Within WC, HfZr in P-6m2, no. 187 (+2% isotropic strain within the (0001) plane) is found to have a density of states within about 0.2 eV of the Fermi level of 0.966 states/eV per atom and a mean Fermi velocity of 3.084 10⁵ m/s.